First-principles data

Task: estimate the HSE06-D3(BJ)//r2SCAN+rVV10 result for the etch step HF(g) → F (on 1 Al) + H (on 1 O) (HF splitting its H-F bond, starting over Al and O) on amorphous Al2O3 surface with 7.2 OH nm⁻² (1.11 nm² slab cell) (remark: not checked against measurements; one patch of a glass that a learned potential made; the surface is metastable, as it has a lower form).
Answer: adsorption energy before reaction (negative if bound) -0.95 eV, reaction energy (from the separated reactants to the product) -0.94 eV and energy of the same dissociation (from the separated reactants to its lowest product found, which may be bonded otherwise than in the equation) -1.16 eV

Task: estimate the ωB97M-V//r2SCAN+rVV10 result for the reaction O-H* + GaEt3 → O-GaEt2* + C2H6 (first ligand exchange) on α-cristobalite SiO2(101) with 4.9 single Si-OH groups per nm² (in-plane supercell area 1.63 nm²) (remark: not checked against measurements).
Answer: adsorption energy before reaction (negative if bound) -1.01 eV, reaction energy (from the separated reactants to the separated products) -1.48 eV, reaction energy (from the separated reactants to the separated products, at the best site found) -1.93 eV, reaction energy (from the separated reactants to the adsorbed products, before desorption) -1.87 eV and desorption energy of the gaseous product 0.39 eV

Task: estimate the RPBE//r2SCAN+rVV10 result for the reaction BH3(g) → BH2* + H* (dissociative adsorption) at the two atoms of one dimer (bare Si and bare Si) on clean Si0.5Ge0.5(001)-(2×1), coherently strained to the Si lattice constant (−2.0%) (in-plane supercell area 2.36 nm²) (remark: not checked against measurements; one random arrangement of the alloy).
Answer: adsorption energy before reaction (negative if bound) -1.55 eV and reaction energy (from the separated reactants to the product) -1.49 eV

Task: estimate the ωB97M-V//r2SCAN+rVV10 result for the reaction SiCl4(g) → SiCl3* + Cl* (dissociative adsorption) at two neighbouring atoms of a step's edge (bare C and bare C) on otherwise H-covered 4H-SiC(0001) with bilayer steps (2.62 nm² cell) (remark: not checked against measurements).
Answer: adsorption energy before reaction (negative if bound) -0.45 eV and reaction energy (from the separated reactants to the product) -1.70 eV

Task: estimate the RPBE//r2SCAN+rVV10 result for the reaction SiH3CH3(g) → SiH3* + CH3* (dissociative adsorption) at two neighbouring rebonded atoms at a step's foot (bare Si and bare Si) on stepped Si(001)-(2×1) with rebonded SB steps, H-terminated except at the reaction site (in-plane supercell area 4.73 nm²) (remark: not checked against measurements).
Answer: adsorption energy before reaction (negative if bound) 0.18 eV and reaction energy (from the separated reactants to the product) -1.99 eV

Q: What does HSE06-D3(BJ)//r2SCAN+rVV10 give for the reaction BH3(g) → BH2* + H* (dissociative adsorption) at the two atoms of one dimer (bare Ge and bare Ge) on Ge(001)-(2×1):H surface, apart from the reacting sites (in-plane supercell area 2.56 nm²) (remark: not checked against measurements)?
A: The adsorption energy before reaction (negative if bound) is -1.55 eV.

Task: estimate the HSE06-D3(BJ)//r2SCAN+rVV10 result for the ligand transfer F* + SiCl4 → Cl* + SiFCl3, which hands Cl to a top Al atom (originally bonded to 5 F) on AlF3 in the amorphous phase (1.39 nm² slab cell) (remark: not checked against measurements; one site of one small amorphous model).
Answer: adsorption energy before reaction (negative if bound) -0.74 eV, reaction energy (from the separated reactants to the separated products) -0.20 eV, reaction energy (from the separated reactants to the adsorbed products, before desorption) -0.71 eV and desorption energy of the gaseous product 0.51 eV

Q: What does HSE06-D3(BJ)//r2SCAN+rVV10 with a ωB97M-V cluster correction give for the reaction B2H6(g) → BH3* + BH3(g) (dissociative adsorption) at the two atoms of one dimer (bare Ge and bare Ge) on H-precovered Si0.75Ge0.25(001)-(2×1), reaction site excepted, under −1.0% epitaxial strain to match Si (in-plane supercell area 2.36 nm²) (remark: not checked against measurements; one random arrangement of the alloy)?
A: The adsorption energy before reaction (negative if bound) is -0.35 eV and the reaction energy (from the separated reactants to the separated products) is 0.45 eV.

Task: estimate the ωB97M-V//r2SCAN+rVV10 with a CCSD(T) cluster correction result for the etch step (*N)2(*NH)Si(NH2) + HF(g) → (*N)(*NH)SiF(NH2) + *NH (HF breaking the Si-N back bond (to *N)) on β-Si3N4(0001) with a NH2 coverage of 6.0 nm⁻² and a NH coverage of 6.0 nm⁻² (1.50 nm² slab cell) (remark: not checked against measurements).
Answer: adsorption energy before reaction (negative if bound) -0.64 eV

Q: What does RPBE//r2SCAN+rVV10 give for the ligand transfer F* + SiCl4 → Cl* + SiFCl3, which hands Cl to a top Hf atom (originally bonded to 5 F and 3 O; already with 1 Cl in place of as many F) on fluorinated m-HfO2(-111) with 18.3 F/nm² (1.31 nm² slab cell) (remark: not checked against measurements; the starting surface has a lower form; the surface is metastable, as it has a lower form)?
A: The adsorption energy before reaction (negative if bound) is 0.35 eV, the reaction energy (from the separated reactants to the separated products) is 1.23 eV, the reaction energy (from the separated reactants to the adsorbed products, before desorption) is 1.95 eV and the desorption energy of the gaseous product is -0.72 eV.

Task: estimate the r2SCAN+rVV10 result for the reaction H2S(g) → SH* + H* (dissociative adsorption; SH goes to the In atom and H to the P atom) at two top atoms that surface each other across a trough (bare In and bare P) on adsorbate-free InP(110) (A_cell = 1.47 nm²) (remark: not checked against measurements).
Answer: adsorption energy before reaction (negative if bound) -0.89 eV and reaction energy (from the separated reactants to the product) -0.94 eV

Task: estimate the HSE06-D3(BJ)//r2SCAN+rVV10 result for the etch step *GaF2 + HF(g) → *GaF2-F + H (on 1 O) (HF splitting its H-F bond; once the site has reacted with 2 HF) on bare amorphous InGaZnO4 (1.16 nm² cell) (remark: not checked against measurements; one patch of a glass that a learned potential made).
Answer: adsorption energy before reaction (negative if bound) -0.52 eV

Task: estimate the rev-vdW-DF2//r2SCAN+rVV10 result for the reaction Al(CH3)3(g) → Al(CH3)2* + CH3* (dissociative adsorption; Al(CH3)2 goes to the P atom and CH3 to the Ga atom) at two bonded surface atoms (bare Ga and bare P) on adsorbate-free GaP(110) (A_cell = 1.25 nm²) (remark: not checked against measurements).
Answer: adsorption energy before reaction (negative if bound) -1.14 eV and reaction energy (from the separated reactants to the product) -1.35 eV

Task: estimate the r2SCAN+rVV10 result for the etch step NF3(g) → F (on 1 Ti) + F (on 2 Ti) + NF (on 1 O), which frees NOF (NF3 breaking its N-F bond) on clean anatase TiO2 (101) slab (1.16 nm² slab cell) (remark: not checked against measurements).
Answer: adsorption energy before reaction (negative if bound) -0.44 eV and reaction energy (from the separated reactants to the product) -3.90 eV

Task: estimate the r2SCAN+rVV10 result for the ligand transfer F* + Hhfac → hfac* + HF, which hands hfac to the added Hf atom (originally bonded to 6 F) on HfF4(100) slab with one more HfF4 unit (1.52 nm² slab cell) (remark: not checked against measurements).
Answer: adsorption energy before reaction (negative if bound) -1.32 eV, reaction energy (from the separated reactants to the adsorbed products, before desorption) -0.85 eV and reaction energy (from the separated reactants to the separated products, in the surface's lowest form found) -0.67 eV

Task: estimate the r2SCAN+rVV10 result for the ligand transfer F* + TiCl4 → Cl* + TiFCl3, which hands Cl to a top Ga atom (originally bonded to 3 F and 2 O) on β-Ga2O3(010) slab with a fluorinated surface holding 11.6 F per nm² (1.37 nm² slab cell) (remark: not checked against measurements; the surface is metastable, as it has a lower form).
Answer: adsorption energy before reaction (negative if bound) -1.50 eV, reaction energy (from the separated reactants to the separated products) -0.60 eV, reaction energy (from the separated reactants to the adsorbed products, before desorption) -1.92 eV and desorption energy of the gaseous product 1.33 eV

Q: What does rev-vdW-DF2//r2SCAN+rVV10 give for the reaction O-H* + Ti(NMe2)4 → O-Ti(NMe2)3* + HNMe2 (first ligand exchange) on OH-terminated amorphous Ta2O5 (4.7 OH/nm²) (in-plane supercell area 1.27 nm²) (remark: not checked against measurements; one patch of a glass that a learned potential made)?
A: The adsorption energy before reaction (negative if bound) is -1.04 eV, the reaction energy (from the separated reactants to the separated products) is -1.58 eV, the reaction energy (from the separated reactants to the separated products, at the best site found) is -1.62 eV, the reaction energy (from the separated reactants to the adsorbed products, before desorption) is -1.96 eV and the desorption energy of the gaseous product is 0.38 eV.

Q: What does HSE06-D3(BJ)//r2SCAN+rVV10 give for the reaction O-H* + ZrCp(NMe2)3 → O-Zr(C5H5)(NMe2)2* + HNMe2 (first ligand exchange) on monoclinic ZrO2(-111) with a bridging hydroxyl coverage of 4.5 OH/nm² (in-plane supercell area 1.33 nm²) (remark: not checked against measurements; a more strongly bound state lies off this path)?
A: The adsorption energy before reaction (negative if bound) is -1.61 eV.

Q: What does RPBE//r2SCAN+rVV10 give for the etch step HF(g) → F (on 1 Ag) + H (on 3 Ag) (HF breaking its H-F bond) on clean Ag(111) slab (1.15 nm² slab cell) (remark: not checked against measurements)?
A: The adsorption energy before reaction (negative if bound) is 0.02 eV and the reaction energy (from the separated reactants to the product) is 1.08 eV.

Task: estimate the r2SCAN+rVV10 result for the reaction AlCl3(g) → AlCl2* + Cl* (dissociative adsorption; AlCl2 goes to the Ga adatom and Cl to the Ga rest atom) at an adatom and the nearest rest atom (bare Ga and bare Ga) on clean (2×2)-reconstructed GaN(0001) with gallium adatoms (in-plane supercell area 1.05 nm²) (remark: not checked against measurements).
Answer: adsorption energy before reaction (negative if bound) -2.45 eV